Simulation summary

compound; system; functional; remark; Hf 4f7/2 BE (vs. E_vac of the adsorbate-free surface, one-point calibration to experiment) [eV]
hydroxylated monoclinic HfO2(-111), with 2.3 terminal OH and 2.3 bridging OH per nm²; "surface Hf atom (bonded to 6 O, and to C of the adsorbate; 1.5 Å below the adsorbate-free surface's top heavy atom) beside intact adsorbed 1,3-dimethylimidazol-2-ylidene, coverage 0.76 per nm²"; PBEsol ΔSCF on r²SCAN+rVV10 geometries; "its lab check passed, but had no case like this; its calibration, in a metal, may not carry over; less sure for a transition metal in a compound"; 21.07
α-cristobalite SiO2(101) with 4.9 single silanols per nm²; "Hf atom (in C6H20Hf2N3O3; bonded to 2 O and 3 N) of the adsorbed product of the step Hf-O-H* + Hf(NMe2)4 → Hf-O-Hf(NMe2)3* + HNMe2 (earlier: HfCl4 binds at O-H and loses Cl as HCl, then H2O replaces the grafted group's Cl with OH, releasing HCl (three times)), coverage 0.61 per nm²"; PBEsol ΔSCF on r²SCAN+rVV10 geometries; "its lab check passed, but had no case like this; its calibration, in a metal, may not carry over; the product may have lower forms; less sure for a transition metal in a compound"; 20.43